DFT results

* the reaction SiF2* → SiF* + F* on Si/Ti-terminated C54-TiSi2(131) (axes a < b < c): harmonic transition-state theory on r2SCAN+rVV10//rev-vdW-DF2 (remark: the same calculation in rev-vdW-DF2 missed its lab check on barriers) log10 of the forward rate constant in s⁻¹ (200 °C) 11.9, log10 of the forward rate constant in s⁻¹ (300 °C) 12.0, log10 of the forward rate constant in s⁻¹ (400 °C) 12.1, log10 of the backward rate constant in s⁻¹ (300 °C, per site at unit coverages) 9.0, log10 of the reaction probability per collision from the gas (300 °C) 0.0
* added bromine atom in amorphous TiSi, mean over cells, at the most stable site: r2SCAN (remark: a most stable site has a host atom moved to another place, and a lower one may have been missed; a learned potential made the glass) distance from Br to the nearest host atom 2.53 Å, coordination number of Br 6
* monoclinic HfO2 (P2_1/c), complex formed by C on the O site and Sc on the Hf site, in its lowest form at each charge: r2SCAN (remark: the spin is unsure; the supercell may bias an open shell's anisotropy; not checked against measurements) lowest principal value of the elastic dipole (positive if it expands the crystal) (charge +1, Fermi level at the valence band top) -3.7 eV, middle principal value of the elastic dipole (positive if it expands the crystal) (charge +1, Fermi level at the valence band top) -0.6 eV, highest principal value of the elastic dipole (positive if it expands the crystal) (charge +1, Fermi level at the valence band top) 3.1 eV
* amorphous In-Zn oxide (In:Zn = 5:1), O atom (bonded to 4 In; 2.67 Å from the defect) at an O vacancy (charge 0; the missing O was bonded to 3 In; nearest metals In at 2.3 Å, In at 2.3 Å, In at 2.4 Å, In at 2.8 Å and In at 3.2 Å): HSE06 on r2SCAN geometries (remark: such values missed their lab check; a learned potential made the glass) quadrupole coupling C_Q of ¹⁷O 3.74 MHz
* amorphous In-Zn oxide (In:Zn = 1:2), H atom (neighbours Zn at 1.64 Å (which has 4 O), In at 1.83 Å (4 O); nearest O at 2.55 and 2.57 Å) at interstitial H (charge -1; as H on metal; nearest metals Zn at 1.6 Å, In at 1.8 Å, Zn at 2.3 Å, Zn at 3.3 Å and In at 3.4 Å): LAK on r2SCAN geometries (remark: such values missed their lab check, which had only other elements; a learned potential made the glass; usually not the lowest form at this charge) quadrupole coupling C_Q of ²H 0.061 MHz, field-gradient asymmetry η 0.48
* Si3H8* → SiH3SiH2* + SiH3* step on Si-terminated tetragonal-phase MoSi2(112) at a C6H6 pre-coverage of 1.8 nm⁻², 1.65 nm² cell: r2SCAN+rVV10//rev-vdW-DF2 (remark: the same calculation in rev-vdW-DF2 missed its lab check on clean surfaces' barriers; an adsorbed state may be short-lived; only an estimate, as no saddle converged) reverse activation barrier from the separately adsorbed products 1.83 eV
* substitution of CHO2⁻ for H2O in aqueous [Ce(H2O)8]³⁺ to form [Ce(CHO2)(H2O)7]²⁺, ligand, in any protonation state: formate: ωB97M-V/C-PCM//B3LYP-D4 with no outer waters (remark: the same calculation in ωB97M-V/SMD missed its lab check) log10 of the binding constant at 25 °C 11.8
* alpha-quartz SiO2 (P3_221), complex formed by Al on the Si site and Ge on the Si site, net spin 1 μB at charge 0 and 0 μB at charge -1: r2SCAN (remark: such energies were too low in their lab check) vertical emission energy if radiative (electron capture at charge 0) 5.12 eV, vertical photoionization energy (hole release from charge 0) 1.49 eV